formula & space group & case & method & remark & E$_{vac}$ − E$_{VBM}$ [eV] \\
\hline
(010) HgZn$_{2}$O$_{3}$ surface & Fdd2 & film 5.1 angstroms in thickness & HSE06 & - & 6.57 \\
(11-20) K$_{3}$Na$_{3}$Bi$_{2}$ surface & P3m1 & film 8.4 angstroms in thickness & HSE06 & - & 2.87 \\
InGa3N2As2 & R3m & (11-20) surface, 5.4 Å film & LDA & - & 5.06 \\
(100) InGaWO$_{6}$ surface & P-42$_{1}$m & film 7.0 angstroms in thickness & HSE06 & doubtful: the cells may differ in a second way, such as a distortion that only some of them made, so their differences needn't come from the stated change & 8.78 \\
(100) GeSc$_{2}$Te$_{4}$ surface & I-4m2 & film 5.8 angstroms in thickness & HSEsol & - & 5.33 \\
(11-20) BaMnPtO$_{6}$ surface & P312 & film 10.2 angstroms in thickness & HISS & - & 7.28 \\
Ge2STe & Pmc21 & sheet, 1 layer & rSCAN & doubtful & 4.61 \\
TeSe2 & C2/m & sheet, 2 layers & r2SCAN+D3(BJ) & - & 5.22 \\